DFT results

Rh(CH₂CHCH₂)(CO)₂/RhSi(011) (MnP-type, b < a < c setting, Si-terminated) with 7.6 Cl/nm² preadsorbed, in-plane cell area 1.58 nm² by rev-vdW-DF2 (remark: the layer rearranges into a higher form than its reference, and a lower one may exist) → net adsorbate charge (Bader partitioning of the electron density) -1.01 e, work function shift upon adsorption -0.28 eV, harmonic ν_max of the adsorbate 3158 1/cm
wurtzite ZnO with 25% Ca on the cation sublattice, (0001) film, -2% biaxial strain, Zn₃₆Ca₁₂O₄₈ SQS cell, homogeneous polarization switching via the h-BN-like structure by r²SCAN+rVV10 (remark: this method missed its lab check; real films switch at far lower fields) → intrinsic coercive field for forward switching, from the steepest slope of the energy path 45.2 MV/cm, intrinsic switching field from the maximum slope of the energy path, backward 44.0 MV/cm
the reactant complex of the gas-phase protolysis SiH2FN(CH3)2 + HF → SiHF2N(CH3)2 + H2, singlet by r²SCAN-D4//ωB97X-D3(BJ) (remark: not checked against measurements) → enthalpy relative to the separated reactants at 298 K -36.0 kJ/mol
interstitial O near the interface of monoclinic HfO2(001) on amorphous SiO2, 0.1 Å into the monoclinic HfO2 from interface 1, bonded to 1 O at charge +2, bonded to 2 Si at charge -2 by HISS (remark: one site in one model; includes a wider rearrangement of the stack; not converged with the cell's size; its depth differs with its charge; the same calculation in HSE06 missed its lab check) → trap level Et(-1/-2) above EV of monoclinic HfO₂ 2.78 eV
amorphous SiO2 with 4.1 OH per nm², band of the symmetric C-H stretch of CH3 bonded to O (one mode per cell) at the reacting site after the step O-H* + SiMe3(OMe) → O-SiMe2(OMe)* + CH4, 1.5 nm² cell by PBEsol (remark: not checked against measurements; one small patch, and a learned potential made the glass; the product may have lower forms) → IR band intensity per simulation cell (electric field along the surface normal) 6.5 km/mol
elemental silicon, N–S defect pair (NSi–SSi), spin-polarized, total moment 0 μB at charge state +1 and 1 μB at charge state 0 by HSE06 + one-dimensional multiphonon theory (remark: depends on the cell's size; other routes probably dominate; such values missed their lab check badly, and real capture can be far faster) → electron trapping cross-section at 300 K, direct multiphonon mechanism, trap charge +1 before capture 2e-14 cm², electron trapping cross-section at 150 K, direct multiphonon mechanism, trap charge +1 before capture 2.6e-14 cm², electron trapping cross-section at 450 K, direct multiphonon mechanism, trap charge +1 before capture 1.8e-14 cm², Cn (300 K, direct multiphonon capture, defect charge q = +1 before capture) 4.1e-07 cm³/s, activation energy of the electron capture cross-section near 300 K, charge state +1 -0.01 eV
splitting of chemisorbed CH₃C(CH₃)NCHCHN into adsorbed CH₃C(CH₂)NCHCHN and a hydrogen adatom on Al-terminated NiAl(100) by r²SCAN+rVV10//rev-vdW-DF2 (remark: the same calculation in rev-vdW-DF2 missed its lab check) → activation barrier relative to the adsorbed reactant 1.18 eV
Al3Sc in Pm-3m, L12 structure, in compression along [111], other stresses relaxed by r2SCAN → lateral strain ε_lat normal to the plane containing the load axis and [11̄0] at 12% longitudinal compressive strain 3.2 %
V_Si with 3 H atoms added, near the interface of Si₄O₅N₂ on Si(001), 3.4 Å from interface 1 on the Si side by HSE06 (remark: one site in one model; shallow levels aren't counted) → stable charge state at the Si VBM 1 e, stable charge state at the Si CBM -1 e
seventh transition state in the aqueous cleavage of the Si-N bond of SiF2-NH in the ring SiF2NH(SiH2NH)2 (a cluster model of silicon nitride) by water (helped by H3PO4), 3 further explicit waters, etchant at 1 mol/L, associative path; at this point: Si-N breaks by B3LYP-D4/C-PCM → silicon–nitrogen separation along the bond to the leaving group 2.386 Å, magnitude of the imaginary vibrational frequency 188 1/cm
polar orthorhombic Hf₀.₅Zr₀.₅O₂ whose cation sites are 3.12% Al and 3.12% Gd, with 1.56% of the O sites vacant to compensate, zero stress, single Hf₁₅Zr₁₅AlGdO₆₃ SQS, single domain, axis 1 ∥ long axis, axis 3 ∥ P (fluorite reference) by r²SCAN+rVV10 → clamped-ion term e33^(0) 0.58 C/m², internal-strain contribution to the piezoelectric constant e33 -2.10 C/m², clamped-ion elastic constant C33 435 GPa
reaction Cu(dmap)* → Cu(CH3N(CH3)CH2C(CH3)O)* + H* on Al/Cu-terminated θ-CuAl2(101), dmap: 1-dimethylamino-2-propoxide by harmonic transition-state theory on RPBE//rev-vdW-DF2 (remark: the barrier may be too low, as DFT didn't follow the whole path) → log₁₀ of the forward rate constant kf (s⁻¹) at 200 °C -2.9, log₁₀ of the forward rate constant kf (s⁻¹) at 300 °C 0.0, log₁₀ of the forward rate constant kf (s⁻¹) at 400 °C 2.1, base-10 logarithm of the per-site reverse rate constant in s⁻¹ at 300 °C and unit coverages 8.0
HfO₂(001) (monoclinic, hydroxylated, bridging OH at 7.6 nm⁻²), surface Hf atom (bonded to 6 O, and to F of the adsorbate; 1.5 Å below the adsorbate-free surface's top heavy atom) beside reacted MoF6 (split into F5MoO (with O from the slab, on Hf) and F (on Hf)), 0.95 nm⁻² coverage by r²SCAN ΔSCF on r²SCAN+rVV10 geometries (remark: its lab check passed, but had no case like this; other products may be lower; less sure for a transition metal in a compound) → binding energy offset of the hafnium 4f7/2 photoemission peak from the substrate's own peak 0.56 eV, Hf 4f7/2 initial-state shift vs. the substrate line 0.36 eV, Hf 4f7/2 core-level shift from the substrate line (final-state part only) 0.20 eV
6-coordinate surface site on α-AlF₃(011̄2), reaction Al* + 3 F* + 3 HBr(g) → Al vacancy + AlBr3(g) + 3 HF(g) at a top Al atom (originally bonded to 6 F), surface area of 1.92 nm² per cell by RPBE//r²SCAN+rVV10 (remark: r2SCAN+rVV10 missed its lab check on which materials etch) → ΔE_rxn per atom removed (overall reaction) 3.91 eV
missing O atom near the interface of noncrystalline Al₂O₃ with the β-Ga₂O₃(2̄01) surface, 0.7 Å into the a-Al₂O₃ from interface 2 by HISS (remark: one site in one model; a metastable level in HSE06; the same calculation in HSE06 missed its lab check) → ε(+1/0) − E_VBM(β-Ga₂O₃) 4.46 eV
SiH₃N(CH₃)₂* → SiH₂N(CH₃)₂* + H* step on Si-terminated NbSi₂(101̄2) at a N(CH₃)₂ precoverage of 3.9 nm⁻², in-plane cell area 1.53 nm² by RPBE//rev-vdW-DF2 (remark: the layer rearranges into a higher form than its reference, and a lower one may exist; getting through the layer probably has a higher barrier; no saddle, as the path falls straight to the products) → maximum energy along the proposed reaction path, relative to the gas-phase reactant 1.34 eV
the reaction H2* → 2 H* on Mo(321) precovered with 2.7 CH2CHCH2 per nm², 1.11 nm² cell by rev-vdW-DF2 → breaking H–H bond length in the transition state 1.12 Å, TS imaginary mode frequency with a frozen slab (absolute value) 851 1/cm, Bader charge on the adsorbate in the transition state (net) -0.39 e, zero-point energy contribution to the forward activation barrier -0.09 eV
polar orthorhombic (Pca21) Hf₀.₅Zr₀.₅O₂ with La on 9.38% of the cation sites and V on 9.38% of the cation sites, zero stress, single Hf₁₃Zr₁₃La₃V₃O₆₄ SQS, single domain, axis 1 ∥ long axis, axis 3 ∥ P (fluorite reference) by PBEsol (remark: not checked against measurements; the polar phase is strongly distorted; uncertain, as one strain is very soft) → piezoelectric coefficient d31 -56.5 pm/V, piezoelectric coefficient d32 -1.9 pm/V, piezoelectric coefficient d15 -61.1 pm/V, piezoelectric coefficient d24 9.6 pm/V
adsorbate-free Ta(110) surface, ordered monolayer of the thiol C6HF5S (R-SH → RS* + ½ H2, R = pentafluorophenyl), coverage 3.26 molecules nm⁻², 2 per surface cell by BEEF-vdW on rev-vdW-DF2 geometries (remark: not checked against measurements) → work function of the bare surface 5.01 eV
Nb-substituted rutile GeO₂ (P42/mnm) ([Nb] = 2.2×10²¹ cm⁻³, 6.25% of Ge sites), neutral dopants arranged periodically, fixed undoped r2SCAN cell, without spin-orbit interaction by r2SCAN (remark: not checked against measurements) → proportion of the CBM wavefunction residing on Nb 0.7 %, conduction band edge spin splitting (minority minus majority) 0.012 eV
V_O–N complex near the a-HfO₂/a-In₂O₃ interface, 1.0 Å into the a-HfO₂ from interface 1 by HSE06 (remark: one site in one model; the defect moves or rebonds away from this site) → net magnetic moment (spin only) in charge state +5 0.00 Bohr magnetons, nearest-neighbor distance of the N atom, to O, charge state +5 1.228 Å, atomic charge of N in the intrinsic atomic orbital basis, charge state +5 0.36 e
silicon vacancy (V_Si) in the vicinity of the Si(001)-Al₂O₃ interface, 8.6 Å into the Si from interface 2, the lower (001) face of Si against Al2O3, at a site bonded to 4 Si by TASK (remark: one site in one model; a nearby site is lower; a lower state of another sort isn't counted; a broken-symmetry spin state; the same calculation in HSE06 missed its lab check) → effective correlation energy U (negative for negative-U behavior), charge state +1 0.50 eV
monolayer SnSe2 on a polar monolayer of CuBiP2Se6, √3×√3 on 1×1 cells, rotated by 30°, the polar layer strained to fit, as the polar layer's dipole switches from away from SnSe2 to toward it by rev-vdW-DF2 (remark: not checked against measurements) → shift of the electrostatic potential in the vacuum above relative to that in the vacuum below 0.547 V, change in the site-averaged electrostatic potential difference (SnSe₂ minus polar layer) 0.264 V
Ge4SeS3 in P-1, In on Ge's site, an ordered alloy, on the 2i site with 3 S neighbours at a mean 2.44 Å by DD-RSH-CAM → nearest-neighbour In–S distance, charge state +1 2.56 Å, off-center displacement of In (charge state +1) 0.53 Å, nearest-neighbour In–S distance, charge state 0 2.62 Å, off-center displacement of In (charge state 0) 0.24 Å, nearest-neighbour In–S distance, charge state -1 2.74 Å, off-center displacement of In (charge state -1) 0.29 Å